* polar Pca2₁ phase of ZrO₂ with 12.5 cat.% Al and compensating vacancies on 3.12% of O sites, (001) epitaxial film, +2% biaxial strain, alloy modeled by one Zr₂₈Al₄O₆₂ SQS: r2SCAN+rVV10 (remark: the polar phase is strongly distorted; a more distorted form of the stress-free polar phase is lower) ECN of Al 4.9, average bond length of Al 1.893 Å, ECN of Zr 6.0, average bond length of Zr 2.131 Å, ECN of O 3.0, average bond length of O 2.092 Å
* Mg+Ge co-substituted rocksalt AlN (cation-site fractions: 16.7% Mg, 16.7% Ge), σ = 0, single SQS configuration, Al₃₂Mg₈Ge₈N₄₈: r2SCAN+rVV10 ECN of Al 5.9, average bond length of Al 2.035 Å, ECN of Ge 5.9, average bond length of Ge 2.012 Å, ECN of Mg 5.9, average bond length of Mg 2.117 Å
* zinc blende AlN with Ga on 8.33% of the cation sites and Y on 8.33% of the cation sites, stress-free, one quasi-random Al40Ga4Y4N48 cell: r2SCAN+rVV10 ECN of Al 4.0, average bond length of Al 1.900 Å, ECN of Y 4.0, average bond length of Y 2.183 Å, ECN of Ga 4.0, average bond length of Ga 1.960 Å
* polar Pca2₁ Hf₀.₅Zr₀.₅O₂ with cation-site fractions of 6.25% Al and 6.25% Ta, Hf₁₄Zr₁₄Al₂Ta₂O₆₄ SQS supercell, one configuration, matched to the polar phase's (001) plane at -2% biaxial strain, own lowest-energy orientation: r2SCAN+rVV10 ECN of Al 5.7, average bond length of Al 1.961 Å, ECN of Hf 6.6, average bond length of Hf 2.123 Å, ECN of Zr 6.6, average bond length of Zr 2.141 Å
* Zn+Hf co-substituted rocksalt Al₀.₇₅Sc₀.₂₅N (cation-site fractions: 8.33% Zn, 8.33% Hf), σ = 0, single SQS configuration, Al₂₈Sc₁₂Hf₄Zn₄N₄₈: r2SCAN+rVV10 ECN of Al 5.8, average bond length of Al 2.069 Å, ECN of Sc 5.8, average bond length of Sc 2.171 Å, ECN of Zn 5.7, average bond length of Zn 2.189 Å
* zinc blende AlN with Zn on 16.7% of the cation sites and Ge on 16.7% of the cation sites, stress-free, one quasi-random Al32Zn8Ge8N48 cell: r2SCAN+rVV10 ECN of Al 3.9, average bond length of Al 1.886 Å, ECN of Ge 4.0, average bond length of Ge 1.873 Å, ECN of Zn 3.9, average bond length of Zn 2.013 Å
* layered hexagonal (held flat) AlN with O on 6.25% of the anion sites and compensating vacancies on 2.08% of the cation sites, clamped to the wurtzite phase's (0001) plane at +2% biaxial strain, Al47N45O3 cell: r2SCAN+rVV10 ECN of Al 4.0, average bond length of Al 1.870 Å, ECN of N 4.0, average bond length of N 1.873 Å, ECN of O 2.8, average bond length of O 1.826 Å
* Be-Hf codoped zincblende AlN with 25% and 25% of the cations replaced, respectively, σ = 0, single SQS configuration, Al₂₄Be₁₂Hf₁₂N₄₈: r2SCAN+rVV10 ECN of Al 4.0, average bond length of Al 1.897 Å, ECN of Hf 4.0, average bond length of Hf 2.032 Å, ECN of Be 3.7, average bond length of Be 1.820 Å
* layered hexagonal polymorph of Al₀.₇₅Sc₀.₂₅N (kept unbuckled) containing 2.08% beryllium in its cation sublattice and 2.08% oxygen in its anion sublattice, σ = 0, single SQS configuration, Al₃₅Sc₁₂BeN₄₇O: r2SCAN+rVV10 ECN of Al 4.6, average bond length of Al 1.963 Å, ECN of Sc 4.9, average bond length of Sc 2.103 Å, ECN of Be 2.2, average bond length of Be 1.703 Å
* 16-formula-unit rock-salt MgO supercell with 2 Al_Mg and 2 N_O, lowest arrangement found, stress-free, space group Fmmm: r2SCAN+rVV10 (remark: not checked against measurements) ECoN(Al) 5.8, maximum aluminum offset with respect to its site in the ideal structure 0.11 Å, maximum nitrogen offset with respect to its site in the ideal structure 0.10 Å, maximum oxygen offset with respect to its site in the ideal structure 0.09 Å
* Zn+Ge co-substituted rocksalt AlN (cation-site fractions: 8.33% Zn, 8.33% Ge), σ = 0, single SQS configuration, Al₄₀Zn₄Ge₄N₄₈: r2SCAN+rVV10 ECN of Al 5.9, average bond length of Al 2.026 Å, ECN of Ge 5.9, average bond length of Ge 2.005 Å, ECN of Zn 6.0, average bond length of Zn 2.125 Å
* AlN:Ca,Zr (8.33 and 8.33 cat%, respectively), layered hexagonal structure with the layers fixed flat, epitaxially strained to the (0001) plane of the wurtzite phase at -2% biaxial strain, single Al₄₀Ca₄Zr₄N₄₈ SQS: r2SCAN+rVV10 ECN of Al 3.3, average bond length of Al 1.797 Å, ECN of Ca 4.2, average bond length of Ca 2.149 Å, ECN of Zr 4.0, average bond length of Zr 2.020 Å